AlGaN2 (space group P3m1), (0001)-plane biaxial strain: -2%; DFT (PBE); electron effective mass 0.24 m_e